Simulation summary

* Ag2CuTaTe4 [P-42m], pressurized to 6 GPa: r2SCAN+D3(BJ)-ATM average volume per atom 25.6 Å³ per atom
* ScAl5N6 [P3m1]: PET-MAD-S 1.6 (machine-learned potential) (remark: without LO-TO splitting) highest Γ-point phonon frequency 844 cm-1
* Sc4Al3InO12 [P-1]: SevenNet-0+D3(BJ) (machine-learned potential) compression modulus 192 GPa
* MoCo [P4/mmm], -2% isotropic strain within the (001) plane: PBEsol average volume per atom 12.2 Å³ per atom
* SrZn2O3 [Immm]: rigid-ion Morse (force field) average volume per atom 12.1 Å³ per atom
* CaBi2HfO6 [R3], -2.4% isotropic strain within the (0001) plane: MN15 calculated band gap 5.89 eV
* Mo3S3Se2Te [Cm]: r2SCAN+D3(BJ) heat of formation -0.82 eV per atom
* Mo2WAl [Fm-3m], at the lattice parameters of Ti2WAl: r2SCAN ⟨d_NN⟩ 2.744 Å, ⟨d_NN⟩ (Mo site, 8-fold coordination) 2.744 Å
* AlRhF6 [R-3]: N12 (remark: doubtful: it includes the strain energy of another functional's geometry) heat of formation -2.58 eV per atom
* NbOClBr2 [C2]: B1WC calculated E_g^dir 3.170 eV
* Ni4N [Pm-3m], -2.4% biaxial strain in the (001) plane: OFR2 net magnetic moment μ 0.25 μB/atom
* CaIr2SiGe [I4mm], -1% isotropic strain within the (100) plane: PET-OMat-S (machine-learned potential) strain-induced change in total energy 2.764 meV atom⁻¹, avg. in-plane stress (+ = tension) -2.550 GPa
* Ca2MgNAs [P4/mmm]: PBEsol lowest Γ-point phonon frequency excluding acoustic modes (imaginary reported as negative) 56.79 cm-1
* In2Bi2Se5 [P-3m1], -1.5% isotropic strain within the (0001) plane: BEEF-vdW (remark: without LO-TO splitting) highest Γ-point phonon frequency 166 cm-1
* CdSiN2 [I-42d]: LDA calculated band gap 1.97 eV
* Nb10AgAu [C2/m]: MACE-MPA-0 (machine-learned potential) (remark: without LO-TO splitting) highest Γ-point phonon frequency 196 cm-1